Simulation summary

We ran HSE06 on r2SCAN geometries on a Zn atom (bonded to 4 O; 3.82 Å from the defect) at interstitial H (charge -1; as a hydroxyl; nearest metals Zn at 2.3 Å, Zn at 2.5 Å, Zn at 2.8 Å, Zn at 3.0 Å and Zn at 3.4 Å) in a-Ga-Zn-O (cation ratio Ga:Zn = 1:5) (remark: such values missed their lab check; a learned potential made the glass; metals trap two of the electrons, and in HSE06 such forms are almost never as stable as charge +1; includes a lasting rearrangement of the glass) and found that its ⁶⁷Zn NQCC (C_Q) is -19.6 MHz. We ran HSE06 on r2SCAN geometries on a Zn atom (bonded to 5 O; 3.94 Å from the defect) at an O vacancy holding two H (charge +2; as one H on metal and a hydroxyl; the missing O was bonded to 4 Zn; nearest metals Zn at 1.9 Å, Zn at 2.0 Å, Zn at 2.2 Å, Zn at 2.4 Å and Zn at 2.7 Å) in amorphous In-Zn oxide (In:Zn = 1:5) (remark: such values missed their lab check; a learned potential made the glass) and found that its ⁶⁷Zn NQCC (C_Q) is 10.6 MHz. We ran LAK on r2SCAN geometries on a Zn atom (bonded to 4 O; 3.68 Å from the defect) at an O vacancy (charge 0; the missing O was bonded to 2 Ga and 1 Zn; nearest metals Zn at 1.5 Å, Ga at 1.9 Å, Ga at 2.4 Å, Ga at 2.9 Å and Zn at 3.2 Å) in a-Ga-Zn-O (cation ratio Ga:Zn = 1:2) (remark: such values missed their lab check; a learned potential made the glass; includes a lasting rearrangement of the glass) and found that its ⁶⁷Zn NQCC (C_Q) is 33.9 MHz. We ran r2SCAN on a Zn atom (bonded to 3 O and 1 H; to 4 O without the defect; 1.67 Å from the defect) at interstitial H (charge -1; as H on metal; nearest metals Zn at 1.6 Å, Zn at 1.7 Å, Ga at 2.8 Å, Ga at 3.3 Å and Zn at 3.4 Å) in a-Ga-Zn-O (cation ratio Ga:Zn = 1:1) (remark: such values missed their lab check; a learned potential made the glass; usually not the lowest form at this charge; includes a lasting rearrangement of the glass; the sign means little, as η is near 1) and found that its ⁶⁷Zn NQCC (C_Q) is -20.6 MHz and its quadrupolar asymmetry is 0.98. We ran LAK on r2SCAN geometries on a Zn atom (neighbours O at 1.99, 2.00 and 2.00 Å; H at 1.74 Å; nearest metal Zn at 2.91 Å; 1.74 Å from the defect) at an O vacancy holding one H (charge +1; as H on metal; the missing O was bonded to 2 In and 2 Zn; nearest metals Zn at 1.9 Å, In at 2.1 Å, In at 2.2 Å, Zn at 2.7 Å and Zn at 3.4 Å) in a-In-Zn-O (cation ratio In:Zn = 1:2) (remark: such values missed their lab check; a learned potential made the glass; includes a lasting rearrangement of the glass) and found that its ⁶⁷Zn NQCC (C_Q) is -15.3 MHz and its quadrupolar asymmetry is 0.77.